DFT results

Q: What does r2SCAN give for PdTa2O6 in P42/mnm?
A: The a is 4.812 Å, the length of lattice vector c is 9.329 Å, the ρ_calc is 8.676 g/cm³ and the avg. NN distance r_NN is 2.002 Å.

As measured, unstrained Se (gray, hexagonal, P3121) has a density of 4.809 g/cm³.
Task: estimate the rev-vdW-DF2 result for Se in C2221 (-1% uniaxial strain along [010]).
Answer: a 5.390 Å, b-axis length 8.835 Å, length of lattice vector c 4.744 Å, ρ_calc 4.643 g/cm³, avg. NN distance r_NN 2.306 Å and d_min(Se–first shell) 2.306 Å

Q: What does r2SCAN give for CdGaSbSe in R3m?
A: The a is 4.329 Å, the length of lattice vector c is 21.35 Å, the ρ_calc is 5.505 g/cm³ and the avg. NN distance r_NN is 2.566 Å.

Task: estimate the HSE06 result for Be2CuGaTe4 in I-42m.
Answer: a 5.828 Å, length of lattice vector c 11.70 Å, ρ_calc 5.529 g/cm³ and avg. NN distance r_NN 2.497 Å